{"formula": "O6Ra2RuY", "sg": "Fm-3m", "case": "99Ru Mössbauer spectrum", "xc": "DFT (r2SCAN)", "isomer shift against Ru metal (Ru) [mm/s]": 0.04, "quadrupole coupling (Ru) [mm/s]": 0.00, "field gradient Vzz (Ru) [×10²¹ V/m²]": 0.031, "field gradient's asymmetry (Ru)": 0.00}
{"formula": "AsAt3Zn3", "sg": "Pm", "xc": "r2SCAN+rVV10", "energy above hull [meV/atom]": 0.0, "density [g/cm³]": 6.65, "formation energy with spin-orbit coupling [eV/atom]": -0.297}
{"formula": "LiCdBO3", "sg": "P-6", "xc": "DFT (r2SCAN)", "distance to the next valence band [eV]": 0.41}
{"formula": "Zr2Au3Ga", "sg": "Fmmm", "xc": "DFT (r2SCAN)", "resistivity times mean free path along worst axis [×10⁻¹⁶ Ω m²]": 30.2}
{"formula": "C14H7ClN4O5", "sg": "P-1", "xc": "r2SCAN+rVV10 shifted to the HSE06 gap", "onset of direct absorption at 1 per μm [eV]": 3.25, "computed onset above band gap [eV]": 0.01, "onset of direct absorption at 10 per μm [eV]": 3.27, "direct absorption at 589 nm [per μm]": 0.00, "efficiency of an ideal solar cell 0.5 μm thick by direct absorption [%]": 2.6}
{"formula": "Cu3S2Sb", "sg": "C2/m", "xc": "DFT (r2SCAN)", "computed band gap with spin-orbit coupling [eV]": 0.00}
{"formula": "Sc2Ti", "sg": "C2/m", "xc": "DFT (r2SCAN)", "resistivity times mean free path along worst axis [×10⁻¹⁶ Ω m²]": 62.3}
{"formula": "Ag4BaCa2Sr", "sg": "R-3m", "xc": "DFT (r2SCAN)", "wavelength (dip in reflectance) [nm]": 640, "reflectance (dip in reflectance) [%]": 37}
{"formula": "strontium thioaluminate", "sg": "I422", "xc": "DFT (r2SCAN)", "shear modulus [GPa]": 25.4, "Young's modulus [GPa]": 62.8, "Poisson ratio": 0.24, "density [g/cm³]": 2.71, "hydrostatic bulk modulus [GPa]": 38.1, "universal anisotropy index": 0.67}
{"formula": "zirconium trialuminide", "sg": "Pmmn", "xc": "DFT (r2SCAN)", "computed band gap [eV]": 0.00, "measured": "ZrAl3 (tetragonal, I4/mmm): band gap 0 eV (a metal, no gap)"}
{"formula": "Co3Ni2Ta2", "sg": "C2/m", "xc": "DFT (r2SCAN)", "states at the Fermi level per eV per atom of its element (Ta 5d)": 0.43, "states at the Fermi level per eV per atom of its element (Co 3d)": 0.69, "states at the Fermi level per eV per atom of its element (Ni 3d)": 0.41}
{"formula": "AlMgNi", "sg": "Pnma", "xc": "DFT (r2SCAN)", "unscreened plasma energy of free electrons [eV]": 5.75, "least unscreened plasma energy over polarisations [eV]": 5.16, "lowest plasmon [eV]": 15.55, "plasmonic quality −ε1/ε2 at 633 nm": 0.56, "sunlight absorbed by an opaque piece [%]": 30, "daylight through a 10 nm film [%]": 28}